Formula; Symmetry; Method; Remark; Result; experimental value
Pr2Tb3Ga4; P21/c; r2SCAN+rVV10, for the best-conducting or the mean polarisation; above a zero of ε1 at 0.18 eV that is too damped to count; energy ħω_pl of the lowest plasma resonance (highest-conductivity or mean polarisation) 13.21 eV; -
TaNb2B2; P4/mbm; the Boltzmann equation for a metal (on r2SCAN's electron-phonon coupling, with PBEsol's spin-orbit correction); -; "electron MFP at room temperature (r²SCAN, incl. SOC correction if any) 16.7 nm; ρph(300 K) 9.82 uOhm cm; 300 K resistivity of 8-nm-wide square nanowires from r2SCAN, corrected for spin-orbit interaction where applicable 19.4 uOhm cm; Drude relaxation time at room temperature (r2SCAN, with any spin-orbit correction) 24.4 fs; resistivity anisotropy ρ_max/ρ_min (r2SCAN, with any spin-orbit correction) 1.87; r2SCAN electron-phonon resistivity at room temperature in the lowest-resistivity direction, including any SOC correction 6.78 uOhm cm"; -
alpha-PbO2; Pbcn; r2SCAN; -; "mass per unit volume 9.66 g/cm^3; E_hull (compound itself excluded from the hull) -44 meV/atom; cohesion energy 3.80 eV atom⁻¹; density of states at the Fermi energy 0.02 per eV per atom"; "density = 9.8 g/cm³ (α, columbite, X-ray density); PbO2 (P42/mnm): cohesive energy = 3.34 eV per atom (heats of formation)"
Ca6SnO8; Fm-3m; Boltzmann equation in r2SCAN; -; "off-diagonal share of the lattice thermal conductivity at room temperature from r2SCAN Boltzmann transport 4.38 %; anisotropy factor κ_lat(max)/κ_lat(min) at room temperature from the BTE with the r2SCAN meta-GGA 1.00; κ_lat along the lowest-conductivity axis (T = 300 K, BTE, r²SCAN) 8.66 W/m·K; mean relative phonon linewidth at room temperature (r2SCAN) 1.7 %; isotropic average of the lattice thermal conductivity at room temperature at the r2SCAN level 8.66 W/m·K"; -
Ca3ZnO4; P63mc; r2SCAN; -; "κL along a at room temperature (BTE, r2SCAN) 6.93 W/m·K; κL along b at room temperature (r2SCAN, phonon BTE) 6.93 W/m·K; c-axis phonon thermal conductivity κph at room temperature (Boltzmann transport equation, r²SCAN meta-GGA) 16.23 W/m·K; κ-weighted median phonon MFP (r2SCAN, BTE, 300 K) 64.7 nm; isotopically pure average lattice thermal conductivity at room temperature (r2SCAN, BTE) 10.16 W/m·K; 4-phonon to total scattering rate ratio τ_4ph⁻¹/τ_tot⁻¹ for heat-carrying modes at room temperature (r2SCAN) 5.99 %"; -
Li2Fe3F8; P4332; r2SCAN+U; -; E_f -2.69 eV atom⁻¹; -
YB4; P4/mbm; linear response in r2SCAN; -; λ 0.23; -
NpNiRu; Imma; Meep, on r2SCAN; -; "WGP ER (λ = 248 nm) 28.5 dB; optical transmission through the wire-grid polarizer (WGP) at 248 nm 54 %"; -